Computed values

## Rh₅AuIn₄ in P4/mmm, neutral Rh(Au), 40-site supercell
DFT (r2SCAN) results
N(E) within ~0.4 eV of E_F: 0.573 states/eV per atom

## Na₂TlPS₄ in I4̄2m, (100) slab, t_film = 3.5 Å
hybrid DFT (HSE06) results
calculated energy band gap: 2.70 eV

## Pd5AgP in P4/mmm, In substituting for Ag, 1 in 4
DFT-PBEsol results
N(E) within ~0.4 eV of E_F: 0.500 states/eV per atom

## Y₃LuSi₄ in Cm
r2SCAN+SOC results
volume per atom: 21.2 Å³/atom

## AlB2-type ScB2 in P6/mmm, (10-11) surface, 17.1 Å film
DFT (r2SCAN) results
avg. NN distance r_NN: 2.016 Å
separation of the film's two opposite outermost atomic planes: 15.35 Å
smallest interatomic separation: 1.736 Å

## L12 TaCo₃ in Pm3̄m
r2SCAN+SOC results
N(E) within ~0.4 eV of E_F: 0.811 states/eV per atom

## CaY₆Se₈ in Fm3̄m
DFT-PBEsol results
polycrystalline Poisson's ratio ν (Hill average): 0.254

## FeCo₃Pd₂ in P3m1
hybrid DFT (HSE06) results
calculated energy band gap: 0.00 eV